amorphous SiO2 with 4.1 OH per nm², reaction O-H* + HfCl4 → O-HfCl3* + HCl at a full inhibitor layer of (dimethylamino)trimethylsilane (bound by SiMe3(NMe2) + H* → SiC3H9* + C2H7N; 2.8 per nm²), 1.45 nm² cell, gas at 10 Pa | transition-state theory on r2SCAN+rVV10 (remark: not checked against measurements; one patch of a glass that a learned potential made; the slab has a lower form; with estimated vibrations) | log10 of the net rate per site in s⁻¹ at 150 °C, ignoring competing reactions -9.5 | log10 of the net rate per site in s⁻¹ at 250 °C, ignoring competing reactions -7.9 | log10 of the net rate per site in s⁻¹ at 350 °C, ignoring competing reactions -6.8
hydroxylated monoclinic ZrO2(-111), with 4.5 bridging OH per nm², reaction C4H10O3P* + H2O → BuPO3H2 + OH* at a full inhibitor layer of butylphosphonic acid (bound by BuPO3H2 + OH* → PC4H10O3* + H2O; 4.5 per nm²), 1.33 nm² cell, gas at 10 Pa | transition-state theory on HSE06-D3(BJ)//r2SCAN+rVV10 (remark: r2SCAN+rVV10 missed its lab check on layers' densities and losses; a higher saddle may lie on the way; other bonds change too; the reference surface relaxed to a lower form) | log10 of the net rate per site in s⁻¹ at 150 °C, ignoring competing reactions -15.5 | log10 of the net rate per site in s⁻¹ at 250 °C, ignoring competing reactions -10.7 | log10 of the net rate per site in s⁻¹ at 350 °C, ignoring competing reactions -7.4 | log10 of the net rate per site in s⁻¹ at 450 °C, ignoring competing reactions -5.1
pristine Ru(0001), reaction HfCp(NMe2)3 → C11H22HfN3* + H* (by C-H scission; HfCp(NMe2)3 = (cyclopentadienyl)tris(dimethylamido)hafnium) at a full inhibitor layer of benzaldehyde (bound by benzaldehyde → C7H5O* + ½ H2; 2.5 per nm²), less one molecule per cell,, 1.57 nm² slab cell, gas phase at 10 Pa | transition-state theory on optB88-vdW//r2SCAN+rVV10 (remark: not checked against measurements; an unconfirmed saddle; assumes that the H is carried off; with estimated vibrations) | log10 of the net rate per site in s⁻¹ at 150 °C, ignoring competing reactions -0.2 | log10 of the net rate per site in s⁻¹ at 250 °C, ignoring competing reactions -1.5 | log10 of the net rate per site in s⁻¹ at 350 °C, ignoring competing reactions -2.3
pristine W(110), reaction SiMe3(OMe) → SiMe3* + OMe* (SiMe3(OMe) = methoxytrimethylsilane), 1.13 nm² slab cell, gas phase at 10 Pa | transition-state theory on r2SCAN+rVV10 (remark: this method missed its lab check on sticking probabilities; the product can fall back, so it assumes a further step that takes 1 s; with estimated vibrations) | log10 of the net rate per site in s⁻¹ at 150 °C, ignoring competing reactions 4.3 | log10 of the net rate per site in s⁻¹ at 250 °C, ignoring competing reactions 3.5 | log10 of the net rate per site in s⁻¹ at 350 °C, ignoring competing reactions 2.4 | log10 of the net rate per site in s⁻¹ at 450 °C, ignoring competing reactions 0.6
amorphous Si3N4 with 4.3 NH2 and 4.3 NH per 100 Å² of surface, reaction Mo(PhEt)2 → Mo(PhEt)* + PhEt (Mo(PhEt)2 = bis(ethylbenzene)molybdenum) at a full inhibitor layer of acetic acid (bound by AcOH + NH2* → C2H3O2* + NH3; 4.3 per nm²), less one molecule per cell,, 1.16 nm² slab cell, gas phase at 10 Pa | transition-state theory on ωB97M-V//r2SCAN+rVV10 (remark: not checked against measurements; from a constrained structure, not a true saddle; its edge-sharing tetrahedra may be unusually reactive; one patch of a glass that a learned potential made; other bonds change too; the slab has a lower form; the true top may be higher; with estimated vibrations) | log10 of the net rate per site in s⁻¹ at 150 °C, ignoring competing reactions -16.1 | log10 of the net rate per site in s⁻¹ at 250 °C, ignoring competing reactions -13.6 | log10 of the net rate per site in s⁻¹ at 350 °C, ignoring competing reactions -11.9
amorphous HfO2 with 6.7×10¹⁴ OH/cm², reaction O-H* + HfCl4 → O-HfCl3* + HCl at a full inhibitor layer of benzenethiol (bound by PhSH + OH* → C6H5S* + H2O; 4.2 per nm²), less one molecule per cell,, 1.19 nm² slab cell, gas phase at 10 Pa | transition-state theory on r2SCAN+rVV10 (remark: not checked against measurements; a higher saddle may lie on the way; no saddle was found; one patch of a glass that a learned potential made; the products lie above the transition state; with estimated vibrations) | log10 of the net rate per site in s⁻¹ at 150 °C, ignoring competing reactions -4.6 | log10 of the net rate per site in s⁻¹ at 250 °C, ignoring competing reactions -3.0 | log10 of the net rate per site in s⁻¹ at 350 °C, ignoring competing reactions -2.2
pristine Co(0001), reaction HfCp(OMe)3 → Hf(C5H5)(OMe)2* + OMe* (HfCp(OMe)3 = (cyclopentadienyl)trimethoxohafnium), 0.84 nm² slab cell, gas phase at 10 Pa | transition-state theory on rev-vdW-DF2//r2SCAN+rVV10 (remark: this method missed its lab check on sticking probabilities; crowded by its periodic images; the product can fall back, so it assumes a further step that takes 1 s) | log10 of the net rate per site in s⁻¹ at 150 °C, ignoring competing reactions -0.6 | log10 of the net rate per site in s⁻¹ at 250 °C, ignoring competing reactions -3.5 | log10 of the net rate per site in s⁻¹ at 350 °C, ignoring competing reactions -5.7 | log10 of the net rate per site in s⁻¹ at 450 °C, ignoring competing reactions -7.3
amorphous Al2O3 with 7.2×10¹⁴ OH/cm², reaction Mo(CO)6 → Mo(CO)5* + CO at a full inhibitor layer of (dimethylamino)trimethylsilane (bound by SiMe3(NMe2) + H* → SiC3H9* + C2H7N; 2.7 per nm²), 1.11 nm² slab cell, gas phase at 10 Pa | transition-state theory on rev-vdW-DF2//r2SCAN+rVV10 (remark: not checked against measurements; from a constrained structure, not a true saddle; one patch of a glass that a learned potential made; the separated products may be too high; the slab has a lower form; with estimated vibrations) | log10 of the net rate per site in s⁻¹ at 150 °C, ignoring competing reactions -23.1 | log10 of the net rate per site in s⁻¹ at 250 °C, ignoring competing reactions -18.8 | log10 of the net rate per site in s⁻¹ at 350 °C, ignoring competing reactions -15.8